Computed values

rev-vdW-DF2//r2SCAN+rVV10 predicts that the reaction HfCl4 → HfCl3* + Cl* at a full inhibitor layer of butyltrihydroxysilane (bound by Si(nBu)(OH)3 + OH* → SiC4H11O3* + H2O; 4.2 per nm²), less one molecule per cell, on amorphous HfO2 with 6.7 OH per 100 Å² of surface (1.19 nm² cell) (remark: not checked against measurements; one patch of a glass that a learned potential made; other bonds change too; the inhibitors move aside, over an unknown barrier; the reference layer relaxed to a lower form) has an energy change of reaction from isolated reactants to adsorbed products of -1.30 eV.